Simulation summary

Within HSE06-D3(BJ)//r²SCAN+rVV10, the etch step (*O)SiF3 + CF4(g) → *OCF3 + SiF4(g) (CF4 breaking the last Si-O back bond; once the site has reacted with 2 HF) on α-cristobalite SiO2(101) with 4.9 F per nm² (1.63 nm² cell) (remark: r2SCAN+rVV10 missed its lab check on barriers) is found to have an E(TS) − E(adsorbed reactants) of 3.82 eV, a transition-state energy relative to the separated reactants of 3.73 eV, an E_a,rev (from adsorbed products) of 3.85 eV and an effective activation energy E_a,eff (largest rise from any state to any subsequent state, desorption included) of 3.82 eV.
Within RPBE//r²SCAN+rVV10, the etch step (*Si)GeH(OH)2 + HF(g) + H2O(g) → *SiH + GeHF(OH)2(g) + H2O(g) (HF breaking the last Ge-Si back bond, with H2O as the proton's relay) on Si(111) surface with each topmost Si atom bonded to one H atom (periodic slab with a lateral area of 1.15 nm²) (remark: r2SCAN+rVV10 missed its lab check on barriers) is found to have an E(TS) − E(adsorbed reactants) of 1.95 eV, a transition-state energy relative to the separated reactants of 1.35 eV, an E_a,rev (from adsorbed products) of 1.86 eV and an effective activation energy E_a,eff (largest rise from any state to any subsequent state, desorption included) of 2.00 eV.
The reaction O-H* + Hf(MeCp)2Me2 → O-Hf(MeCp)2Me* + CH4 (Hf(MeCp)2Me2 = dimethylbis(methylcyclopentadienyl)hafnium) on β-phase Si3N4(0001) covered by 6.0 OH and 6.0 NH per nm² (lateral cell area: 1.50 nm²) was studied in ωB97M-V//r²SCAN+rVV10 (remark: r2SCAN+rVV10 missed its lab check on barriers; the slab has a lower form), where its E_TS − E_IS, with the adsorbed state as initial state (IS) equals 0.71 eV and its transition-state energy relative to the separated reactants equals -0.19 eV.
Within r²SCAN+rVV10, the etch step HCl(g) → Cl (on 3 Pt) + H (on 1 Pt) (HCl breaking its H-Cl bond) on clean Pt(111) (lateral cell area of 1.07 nm²) (remark: not checked against measurements; no saddle was found) is found to have an E_a from the initial state of the path of 0.00 eV.
The reaction SiH3* → SiH2* + H* (decomposition of an adsorbed fragment; the group's H moves to a surface Si atom that is three or more bonds from its site, and its Si atom bonds to a surface Ge atom that is bonded to its site) at the two atoms of one dimer (Si-SiH3 and Ge-H) on (001)-(2×1) surface of Si, clean away from the reaction site (2.36 nm² slab cell) was studied in HSE06-D3(BJ)//r²SCAN+rVV10 (remark: r2SCAN+rVV10 missed its lab check on barriers; a bare dimer is flat rather than buckled in some state; a lower path may exist; a spin crossing wasn't calculated; a structure isn't fully relaxed; its electronic state is in doubt), where its E_a equals 1.04 eV and its energy barrier of the reverse step equals 0.96 eV.